Calculated properties

## ordered Zr0.25Ti0.75O2 (#156)
GGA-PBE results
V/N: 26.2 Å^3/atom

## GaIn2N2As (#156)
GGA-PBEsol results
V/N: 17.5 Å^3/atom

## TlYTe2 (I4/mcm)
r2SCAN meta-GGA results
V/N: 36.1 Å^3/atom

## Al3NiW (#107), P = 10 GPa
GGA-PBE results
V/N: 13.4 Å^3/atom